Simulation summary

Zr2TiSi3O12 in P2, No. 3 by PBEsol0 (remark: doubtful: it includes the strain energy of another functional's geometry) → excess enthalpy over a mechanical mixture of P2 TiSiO4 and P2 ZrSiO4 -16.97 meV/atom